| formula | space group | case | functional | remark | result | expt. |
|---|---|---|---|---|---|---|
| PtCo₂Ni₂Si₁₀ | No. 160 | - | MACE-MPA-0 (machine-learned potential) | - | shear modulus (Hill average) 47.99 GPa; Young's modulus (Hill average) 131.7 GPa; elastic constant C11 239.4 GPa; elastic constant C12 133.4 GPa; elastic constant C13 134.4 GPa; elastic constant C33 267.1 GPa | - |
| ThBi | No. 74 | - | MACE-MPA-0 (machine-learned potential) | - | shear modulus (Hill average) 15.16 GPa; Young's modulus (Hill average) 42.31 GPa; highest zone-centre vibration of the computed cell 108.0 cm⁻¹; Poisson's ratio (Hill average) 0.396; longitudinal speed of sound in a polycrystal 2.696 km/s; transverse speed of sound in a polycrystal 1.119 km/s | - |
| Ca4PS2Cl | I4/mmm | - | PET-OMAD-S (machine-learned potential) | - | shear modulus (Hill average) 35.37 GPa; Young's modulus (Hill average) 86.62 GPa; elastic constant C11 127.4 GPa; elastic constant C12 19.88 GPa; elastic constant C13 20.29 GPa; elastic constant C33 98.64 GPa | - |
| Hf2Ru3Ni4 | C2/m | - | PET-OMat-S (machine-learned potential) | - | shear modulus (Hill average) 72.67 GPa; Young's modulus (Hill average) 194.7 GPa; Poisson's ratio (Hill average) 0.340; longitudinal speed of sound in a polycrystal 5.090 km/s; transverse speed of sound in a polycrystal 2.508 km/s; elastic Debye temperature 345.4 K | - |
| Hf2LiNi3Al2 | P3m1 | - | MACE-MPA-0 (machine-learned potential) | - | shear modulus (Hill average) 61.08 GPa; Young's modulus (Hill average) 157.3 GPa; elastic constant C11 214.0 GPa; elastic constant C12 81.72 GPa; elastic constant C13 78.45 GPa; elastic constant C33 205.5 GPa | - |
| Na3LiGa4C4 | P-6m2 | - | PET-OMAD-S (machine-learned potential) | - | shear modulus (Hill average) 29.25 GPa; Young's modulus (Hill average) 77.29 GPa; elastic constant C11 242.5 GPa; elastic constant C12 97.48 GPa; elastic constant C13 4.50 GPa; elastic constant C33 82.02 GPa | - |
| In₂S₂Te | No. 71 | - | SevenNet-l3i5 (machine-learned potential) | - | shear modulus (Hill average) 16.62 GPa; Young's modulus (Hill average) 42.96 GPa; Poisson's ratio (Hill average) 0.292; longitudinal speed of sound in a polycrystal 3.410 km/s; transverse speed of sound in a polycrystal 1.847 km/s; elastic Debye temperature 200.4 K | - |
| Ag8Tl | I4/mmm | - | PET-MAD-S 1.6 (machine-learned potential) | - | shear modulus (Hill average) 22.66 GPa; Young's modulus (Hill average) 61.80 GPa; elastic constant C11 112.1 GPa; elastic constant C12 47.40 GPa; elastic constant C13 66.52 GPa; elastic constant C33 94.75 GPa | - |
| ordered Ba₀.₇₅Ca₀.₂₅Te₀.₅Se₀.₅ | No. 46 | - | PET-MAD-S 1.6 (machine-learned potential) | - | shear modulus (Hill average) 21.93 GPa; Young's modulus (Hill average) 54.95 GPa; highest zone-centre vibration of the computed cell 166.8 cm⁻¹; energy relative to the Cmmm order -37.13 meV/atom; Poisson's ratio (Hill average) 0.253; longitudinal speed of sound in a polycrystal 3.704 km/s | - |
| Al₂O₃ | No. 194 | - | MACE-MPA-0+D3(BJ) (machine-learned potential) | - | shear modulus (Hill average) 117.3 GPa; Young's modulus (Hill average) 299.7 GPa; elastic constant C11 392.0 GPa; elastic constant C12 227.7 GPa; elastic constant C13 109.9 GPa; elastic constant C33 366.5 GPa | Al2O3 (R-3c): shear modulus 163 GPa (ceramic, pore-free), Young's modulus 390 GPa (99% Al2O3 ceramic) |
| Ti₃N | No. 182 | - | GFN1-xTB (tight binding) | - | shear modulus (Hill average) 68.14 GPa; Young's modulus (Hill average) 182.1 GPa; elastic constant C11 271.4 GPa; elastic constant C12 145.2 GPa; elastic constant C13 137.1 GPa; elastic constant C33 287.1 GPa | - |
| Ta₄MoSi₃C₈ | No. 156 | - | PET-OMat-S (machine-learned potential) | - | shear modulus (Hill average) 61.69 GPa; Young's modulus (Hill average) 167.2 GPa; elastic constant C11 301.0 GPa; elastic constant C12 116.8 GPa; elastic constant C13 130.1 GPa; elastic constant C33 390.7 GPa | - |
| Cu₇PtIn | No. 44 | - | MACE-MPA-0 (machine-learned potential) | - | shear modulus (Hill average) 43.61 GPa; Young's modulus (Hill average) 117.5 GPa; Poisson's ratio (Hill average) 0.347; longitudinal speed of sound in a polycrystal 4.255 km/s; transverse speed of sound in a polycrystal 2.057 km/s; elastic Debye temperature 289.0 K | - |
| LuAlB2O6 | R-3 | - | MACE-MPA-0 (machine-learned potential) | - | shear modulus (Hill average) 93.04 GPa; Young's modulus (Hill average) 237.6 GPa; elastic constant C11 384.2 GPa; elastic constant C12 130.9 GPa; elastic constant C13 92.92 GPa; elastic constant C33 244.4 GPa | - |
| Ba₄Sr₆PdAu | No. 47 | - | MACE-MPA-0 (machine-learned potential) | - | shear modulus (Hill average) 7.12 GPa; Young's modulus (Hill average) 18.19 GPa; Poisson's ratio (Hill average) 0.277; longitudinal speed of sound in a polycrystal 2.479 km/s; transverse speed of sound in a polycrystal 1.377 km/s; elastic Debye temperature 123.3 K | - |
| Ru₂Co₂Cu | No. 107 | - | PET-OMat-S (machine-learned potential) | - | shear modulus (Hill average) 104.7 GPa; Young's modulus (Hill average) 267.1 GPa; elastic constant C11 357.2 GPa; elastic constant C12 95.85 GPa; elastic constant C13 157.0 GPa; elastic constant C33 254.7 GPa | - |
| CsKOsO₄ | No. 82 | keeping the CsRbOsO₄ lattice | GGA-PBEsol | - | shear modulus (Hill average) 4.45 GPa; Young's modulus (Hill average) 11.96 GPa; elastic constant C11 24.40 GPa; elastic constant C12 8.20 GPa; elastic constant C13 8.24 GPa | - |
| Hf₃GeO₈ | No. 121 | keeping the Hf₃SiO₈ lattice | SevenNet-l3i5+D3(BJ) (machine-learned potential) | - | shear modulus (Hill average) 48.97 GPa; Young's modulus (Hill average) 137.5 GPa; elastic constant C11 379.6 GPa; elastic constant C12 227.7 GPa; elastic constant C13 147.1 GPa; elastic constant C33 350.0 GPa | - |
| CrAg₃Se₄ | No. 215 | - | MACE-MPA-0 (machine-learned potential) | - | shear modulus (Hill average) 4.98 GPa; Young's modulus (Hill average) 13.71 GPa; elastic constant C11 24.83 GPa; elastic constant C12 15.23 GPa; elastic constant C44 5.11 GPa; Poisson's ratio (Hill average) 0.376 | - |
| AlYZn₂ | No. 225 | - | LDA | doubtful: differences from other cells or methods may come from unequal k-meshes, smearings or other settings | shear modulus (Hill average) 21.16 GPa; Young's modulus (Hill average) 58.71 GPa; elastic constant C11 118.3 GPa; elastic constant C12 70.86 GPa; elastic constant C44 19.60 GPa | - |
| ZrCd₃ | No. 221 | - | MACE-MPA-0 (machine-learned potential) | - | shear modulus (Hill average) 41.32 GPa; Young's modulus (Hill average) 103.5 GPa; elastic constant C11 105.2 GPa; elastic constant C12 51.64 GPa; elastic constant C44 55.24 GPa; Poisson's ratio (Hill average) 0.252 | - |
| AgSi₂As₃ | No. 9 | - | PET-OMat-S (machine-learned potential) | - | shear modulus (Hill average) 26.80 GPa; Young's modulus (Hill average) 70.24 GPa; Poisson's ratio (Hill average) 0.310; longitudinal speed of sound in a polycrystal 4.570 km/s; transverse speed of sound in a polycrystal 2.396 km/s; elastic Debye temperature 280.4 K | - |
| ordered Mg₀.₃₇₅Zn₀.₆₂₅S₀.₇₅Se₀.₂₅ | No. 156 | - | PET-MAD-S 1.6 (machine-learned potential) | - | shear modulus (Hill average) 26.47 GPa; Young's modulus (Hill average) 69.79 GPa; elastic constant C11 102.8 GPa; elastic constant C12 48.73 GPa; elastic constant C13 38.12 GPa; elastic constant C33 120.5 GPa | - |
| CsCl-type YPd | - | - | r²SCAN | - | shear modulus (Hill average) 34.07 GPa; Young's modulus (Hill average) 91.49 GPa; Poisson's ratio (Hill average) 0.343; longitudinal speed of sound in a polycrystal 4.339 km/s; transverse speed of sound in a polycrystal 2.122 km/s; elastic Debye temperature 255.5 K | - |